Computed values

When the H_S defect in zinc-blende CdS (No. 216) is calculated with DFT-r2SCAN, the minimum H–Cd interatomic distance in charge state +1 is 1.93 Å and the off-center displacement of H (charge state +1) is 0.73 Å.